Simulation summary

crystal	system	functional	remark	coverage-induced shift of the transition-state energy from its clean-surface value, both relative to the gas phase [eV]
reaction CH3OH* → CH3* + OH* on Ir(111) precovered with 1.9 (MeCp) per nm²	cell cross-section 1.61 nm^2	optB88-vdW//rev-vdW-DF2	the same calculation in rev-vdW-DF2 missed its lab check on clean surfaces' barriers; it binds differently on the clean surface; the clean surface's cell may differ in width	-0.13
the reaction Ru(CH2CHCHCH2)(PhEt)* → Ru(CH2CHCHCH)(PhEt)* + H* on Ru(10-15) precovered with 1.2 PhEt per nm²	1.69 nm² cell, PhEt: ethylbenzene	rev-vdW-DF2	this method missed its lab check on clean surfaces' barriers; it binds differently on the clean surface	-0.71
reaction Rh(C2H4)2(acac)* → Rh(C2H4)(acac)* + C2H4* on Rh(211) precovered with 7.9 NH per nm²	1.78 nm² cell, acac: acetylacetonate	r2SCAN+rVV10//rev-vdW-DF2	the same calculation in rev-vdW-DF2 missed its lab check on clean surfaces' barriers; a lower path, on which other bonds change too, may exist; the slab's lower magnetic state isn't used; it binds differently on the clean surface	3.34
reaction MoCp2Cl2* → Mo(cyclo[CCHCHCHCH])CpCl2* + H* on Mo(110) precovered with 14.3 Al per nm²	cell cross-section 1.75 nm^2	RPBE//rev-vdW-DF2	it binds differently on the clean surface	0.97